Computed values

Co4Pt4Ni (I4/mmm, tetragonal) was studied in DFT-PBEsol, where its electronic density of states near the Fermi level (within about 0.2 eV) equals 0.955 states/eV per atom, its spin polarisation of the electronic states near the Fermi level equals -41.93 % and its maximum spin magnetic moment on a single atom equals 1.842 Bohr magnetons.
Within PET-OMat-S (machine-learned potential), A15 Mo3Pt is found to have a formation enthalpy of -0.13 eV atom⁻¹.
CoNiIn12 (I4/mmm, tetragonal) (-1.5% isotropic strain within the (110) plane) was studied in DFT-PBEsol, where its electronic density of states near the Fermi level (within about 0.4 eV) equals 0.532 states/eV per atom and its average of the two in-plane principal stresses (tension taken as positive) equals -1.396 GPa.
Co3Cu (P-6m2, hexagonal) (-0.8% isotropic strain within the (0001) plane) was studied in rSCAN, where its electronic density of states near the Fermi level (within about 0.2 eV) equals 0.859 states/eV per atom, its avg. Fermi velocity v_F equals 3.130 10⁵ m/s, its spin polarisation of the electronic states near the Fermi level equals -69.45 % and its maximum spin magnetic moment on a single atom equals 1.784 Bohr magnetons.
Sr2CrNbO6 (C2/m) (spins alternating (001) planes) was studied in mTASK, where its maximum spin magnetic moment on a single atom equals 2.971 Bohr magnetons.
Mn8C (Fm-3m, cubic) was studied in MACE-MPA-0 (machine-learned potential), where its lowest optical phonon frequency at Γ (imaginary shown as negative) equals 60.24 cm⁻¹.
Within DFT-r2SCAN, Al2TeO6 (P-31m) is found to have a volume of 9.2 Å^3/atom.
Within DFT-PBEsol, Ti3SnO8 (P2) (-0.75% uniaxial strain along [100]) is found to have an average electron effective mass of 1.48 m₀.
Within DFT-PBEsol, Ni2PdCuIn2 (P-6m2, hexagonal) is found to have a lowest optical phonon frequency at Γ (imaginary shown as negative) of -61.03 cm⁻¹.
Within DFT-PBEsol, BaTi4O9 (Pmmn, orthorhombic) is found to have a formation enthalpy of -3.20 eV atom⁻¹.
Within DFT-r2SCAN, Ti3NbCoAl5 (P4mm, tetragonal) (-3% uniaxial deformation along [001]) is found to have a volume of 15.0 Å^3/atom.
Cu4In3 (I4/mmm, tetragonal) was studied in MACE-MPA-0 (machine-learned potential) (remark: without LO-TO splitting), where its highest-frequency Γ mode without LO–TO splitting equals 165 cm⁻¹.
Within rVV10, C12H10Br2CdN2O4 (P-1, triclinic) (keeping the C12H10Cl2CdN2O4 lattice) (remark: doubtful) is found to have a reciprocal of the direction-averaged inverse hole effective mass of 1.285 m₀.
TlYbF3 (Pm-3m) was studied in DD-PBE0 (remark: 4f levels left out), where its calculated band-gap energy equals 7.03 eV.
zinc-blende BeSe (F-43m) (-3% biaxial strain in the (111) plane, other dimensions held) was studied in DFT-r2SCAN, where its average electron effective mass equals 0.34 m₀.
In4GaB2N7 (Imm2) was studied in DFT (LDA) (remark: doubtful: it includes the strain energy of another functional's geometry), where its formation enthalpy equals -0.46 eV atom⁻¹.
Within DFT (LDA), Co2AgCu3Al2 (R3m, rhombohedral) is found to have an electronic density of states near the Fermi level (within about 0.2 eV) of 0.728 states/eV per atom, a spin polarisation of the electronic states near the Fermi level of -6.77 % and a maximum spin magnetic moment on a single atom of 0.271 Bohr magnetons.
Within HSE06+D3(BJ), C6H2F4O2 (P21/c) (+3% biaxial strain in the (010) plane) is found to have a lowest optical phonon frequency at Γ (imaginary shown as negative) of 33.97 cm⁻¹.
Zr2TiWSi4 (Pm, monoclinic) (+0.75% isotropic strain within the (001) plane) was studied in DFT-PBEsol, where its calculated band-gap energy equals 0.00 eV.
Within SevenNet-l3i5 (machine-learned potential), ScGa2AlN4 (I-4, tetragonal) is found to have a volume of 12.2 Å^3/atom.
CoAg3Au3In5 (P3m1, trigonal) was studied in HSEsol, where its calculated band-gap energy equals 0.00 eV.
Within EAM (force field), FeCoPtNi (Pmmm, orthorhombic) (+0.5% uniaxial deformation along [010]) is found to have a volume of 11.7 Å^3/atom.
Within rMS-RPBEl, MnTe2 (R-3m, rhombohedral) is found to have an electronic density of states near the Fermi level (within about 0.2 eV) of 0.419 states/eV per atom, a spin polarisation of the electronic states near the Fermi level of 64.79 % and a maximum spin magnetic moment on a single atom of 3.379 Bohr magnetons. In the lab, MnTe2 (cubic, Pa-3) shows an ordered moment of 5 μB (for Mn, 4.2 K).
C6H6In2F2O4 (P-1, triclinic) was studied in SevenNet-0+D3(BJ) (machine-learned potential), where its arithmetic mean of the Voigt and Reuss shear moduli equals 9.66 GPa, its Hill Young's modulus E_H equals 25.45 GPa and its VRH Poisson's ratio equals 0.317.
Within PBEsol+DMFT, MoAl5 (R-3c, rhombohedral) is found to have a max. long-lived d moment (PM state) of 0.027 Bohr magnetons, a largest instantaneous d-electron local moment of 1.726 Bohr magnetons and a ratio of the quasiparticle effective mass to the band mass of 1.051.
Within PET-OMat-S (machine-learned potential), Nb2Mn3Al (Cmmm, orthorhombic) is found to have a lowest optical phonon frequency at Γ (imaginary shown as negative) of 130.5 cm⁻¹.
Within PET-OMat-S (machine-learned potential), Hf4Pt4TlInSb2 (I-4, tetragonal) is found to have a C44 of 68.06 GPa, a VRH Poisson's ratio of 0.296, a speed of sound (longitudinal, polycrystalline) of 4.019 km/s, a polycrystalline shear wave velocity of 2.163 km/s and a Debye temperature Θ_D from the average sound velocity of 257.5 K.
Within DFT-r2SCAN, Cr2Au5Si (Pbam, orthorhombic) (remark: not the ground state) is found to have a formation enthalpy of 0.01 eV atom⁻¹.
Within PET-OMat-S (machine-learned potential), Zr2TaCu3 (P4/mmm) is found to have a lowest optical phonon frequency at Γ (imaginary shown as negative) of 76.04 cm⁻¹.
Mg3Cd2ZnTe6 (P3m1, trigonal) was studied in DFT-r2SCAN, where its formation enthalpy equals -0.80 eV atom⁻¹.
Ta2Mo5 (R-3m, rhombohedral) (+1% isotropic strain within the (10-10) plane) was studied in DFT-r2SCAN, where its a-axis lattice constant equals 4.487 Å, its c equals 19.62 Å, its mass density equals 12.14 g cm⁻³, its mean nearest-neighbour (NN) spacing equals 2.714 Å, its minimum first-shell distance around Ta equals 2.737 Å and its distance from Ta to its farthest first-shell neighbor equals 3.201 Å.
SiGe2N4 (P2_1/m, monoclinic) was studied in PET-OMat-S (machine-learned potential), where its formation enthalpy equals -0.45 eV atom⁻¹.